Calculated properties

Compound, Symmetry, Method, Atomic volume [Å^3/atom]
iron selenide (Fe3Se), Pmmn, r²SCAN, 15.8
iron beryllium germanide (FeBe4Ge), F-43m, r²SCAN, 8.7
Mo2Si2O7, C2/m, r2SCAN+U, 11.8
iron vanadium selenide (Fe2VSe3), P2_1/m, r2SCAN+rVV10, 20.2
BeB2Se4, I-4, r2SCAN+rVV10, 16.9
PdGe2O6, P4_2/mnm, r²SCAN, 9.7
AlTlGeSiO6, I4_1/a, r²SCAN, 15.5
radium gold arsenide (Ra2AuAs), Fm-3m, r2SCAN+rVV10, 33.5
lithium chromium telluride (LiCr2Te4), Fd-3m, r²SCAN, 26.6
Sn3Te2Se, Pnma, r2SCAN+rVV10, 30.6
TlHf2C MAX phase, -, r²SCAN, 17.7
KRhSe2, R-3m, r2SCAN+rVV10, 22.5